First-principles data

When interstitial H in the Ru(10-11) subsurface (weakest-bound H at 10.6 atoms/nm² (7/cell), most stable site at 2.15–4.3 Å depth, others still adsorbed) is calculated with rev-vdW-DF2 (remark: this method missed its lab check on pure metals), the energy with respect to surface-adsorbed H is 0.93 eV.